[r2SCAN] BeRbSe₃V (space group Cmcm): energy separation to the next valence band of the same spin = 0.00 eV
[r2SCAN] Cu₅Mg (space group Cmmm): 450 nm reflectance = 50 %, 550 nm reflectance = 68 %, 633 nm reflectance = 84 %, 650 nm reflectance = 87 %